First-principles data

Crystal  Case  Method  Surface formation energy [J m⁻²]
Fe3C-type Pt3Si  (011) surface, Pt-terminated, with PtSi beneath  r2SCAN  1.51